| formula | space group | system | functional | result |
|---|---|---|---|---|
| rhombohedral copper indium oxide | R3m | at p = 1.5 GPa | PBE | DOS within ~0.2 eV of EF 0.390 states/eV per atom; ⟨vF⟩ 1.863 10⁵ m/s |
| marcasite-type osmium diantimonide | - | uniaxially strained by +2% along [100], zero transverse strain | r²SCAN | lowest optical-branch frequency at the BZ center (negative for an imaginary mode) 96.93 1/cm |
| trigonal GeBi2Sb2Te7 | P3m1 | -3% isotropic strain within the (0001) plane | rev-vdW-DF2 | conduction-band effective mass 0.16 m₀ |
| VFe2Hf | Fm-3m | - | TPSS | magnetic moment per atom 0.26 Bohr magnetons per atom |